crystal & space group & case & method & remark & result \\
\hline
the reaction SiCl4* → SiCl3* + Cl* on Ru(0001) & - & - & harmonic transition-state theory on optB88-vdW//rev-vdW-DF2 & the same calculation in rev-vdW-DF2 missed its lab check on barriers & base-10 logarithm of the forward reaction rate constant in s⁻¹ at 200 °C 10.0; base-10 logarithm of the forward reaction rate constant in s⁻¹ at 300 °C 10.5; base-10 logarithm of the forward reaction rate constant in s⁻¹ at 400 °C 10.9; log10 k_b (s⁻¹ per site, unit coverages) at 300 °C -9.5; log10 of the reactive sticking probability at 300 °C -0.4 \\
the gas-phase dissociative ionization e⁻ + InH2(OiPr) → InH(OiPr) + H⁺ + 2 e⁻ & - & - & ωB97M-V//ωB97X-D3(BJ) & not checked against measurements & thermochemical threshold at 0 K 16.42 eV \\
Cu & Fm3̄m, #225 & unsupported (110) film with a thickness of 0.76 nm, made, slab of 6 atomic layers, ordered N adlayer (5.5 atoms/nm²) on the top surface, 300 K, transport along [001] & PBEsol on rescaled r2SCAN geometries & not checked against measurements & width-normalized ballistic conductance at ΔE_F = -0.2 eV 6.34 G₀/nm; width-normalized ballistic conductance at ΔE_F = -0.1 eV 5.77 G₀/nm; width-normalized ballistic conductance at ΔE_F = +0.1 eV 5.33 G₀/nm; width-normalized ballistic conductance at ΔE_F = +0.2 eV 6.14 G₀/nm \\
heavily gallium-doped 3C-SiC (F-43m, doping concentration 1.8×10²¹ cm⁻³, 3.7% C-site substitution) & - & periodically repeated neutral dopants, lattice constants fixed at the undoped r2SCAN values, no SOC & HSE06 on r2SCAN geometries & not checked against measurements; the valence band edge is ill-defined & theoretical mean energy of the second-lowest minority-spin impurity band in the gap (above the valence band edge) 1.69 eV; theoretical bottom of the second-lowest minority-spin impurity band in the gap (above the valence band edge) 1.20 eV; theoretical top of the second-lowest minority-spin impurity band in the gap (above the valence band edge) 2.02 eV; filling of the second-lowest minority-spin impurity band in the gap 56 %; share on Ga of the second-lowest minority-spin impurity band in the gap 31 %; projection of the second-lowest minority-spin in-gap impurity band onto the atoms adjacent to Ga 26 % \\
step in which adsorbed CH₃N(C)CH₂ and adsorbed O react to give adsorbed CH₃N(C)CH and adsorbed OH on Ni(111) & - & - & harmonic transition-state theory on RPBE//rev-vdW-DF2 & - & common logarithm of the rate constant of the forward reaction in s⁻¹ per site, at 200 °C and unit coverages 1.3; common logarithm of the rate constant of the forward reaction in s⁻¹ per site, at 300 °C and unit coverages 3.5; common logarithm of the rate constant of the forward reaction in s⁻¹ per site, at 400 °C and unit coverages 5.0; log10 k_b (s⁻¹ per site, unit coverages) at 300 °C 5.8 \\
surface reaction MoF₆(ad) → MoF₅(ad) + F(ad) on the Si termination of tetragonal MoSi₂(112) in the presence of preadsorbed Si (16.9 atoms per nm²) & - & 1.24 nm² surface supercell & rev-vdW-DF2 & this method missed its lab check on clean surfaces' barriers; the layer has a lower arrangement that the search missed; the surface itself rearranges; counts from the reactant's rearranged layer; only an estimate, as no saddle converged; the clean surface's value is doubtful; further bonds break past the saddle & difference in gas-referenced transition-state energy between the covered and clean surfaces (covered − clean) -0.05 eV \\
aqueous conversion of [Co(NH3)(OH)(H2O)4]⁺ (octahedral, quartet) to [Co(NH3)(OH)(H2O)2]⁺ (tetrahedral, quartet) & - & water gained or lost referenced to the liquid & PBE0-D3(BJ)/SMD//B3LYP-D4 with no outer waters & not checked against measurements; a structure keeps a stray imaginary mode & standard Gibbs energy change at 25 °C -5.3 kJ mol⁻¹ \\
m-HfO₂ & - & cadmium substituting for hafnium, total magnetic moment 1 μB for q = +1 and 0 μB for q = 0 & HISS & the same atoms are lower as another defect; such values missed their lab check & relaxation energy in charge state +1, from the equilibrium geometry of charge state 0 1.30 eV; HR factor, q = +1, starting at the q = 0 geometry 40; effective phonon energy at charge +1, +1/0 configuration coordinate 28 meV; relaxation energy in charge state 0, from the equilibrium geometry of charge state +1 1.44 eV; HR factor, q = 0, starting at the q = +1 geometry 41; effective phonon energy at charge 0, +1/0 configuration coordinate 31 meV \\